Simulation summary

| Formula | Space group | Theory | Result |
|---|---|---|---|
| Ti<sub>3</sub>N<sub>2</sub> | C2/m | r2SCAN | total magnetic moment per atom 0.00 μB/atom |
| CdPb<sub>3</sub>Br<sub>8</sub> | P6<sub>3</sub>mc | HSE06+D3 | heat of formation -0.93 eV/atom |
| Ti12Pt2Au4C9 | P-3m1 | r2SCAN | modulus of elasticity in shear 101 GPa; modulus of elasticity 258 GPa |
| Pb<sub>3</sub>La<sub>5</sub>O | I4/mcm | r2SCAN | cell volume per atom 31.6 Å3/atom |